DFT results

When RhCuAl2 intermetallic in P2/m, no. 10 is calculated with DFT (PBEsol), the Rh-site bond length averaged over the 12 nearest neighbours is 2.680 Å.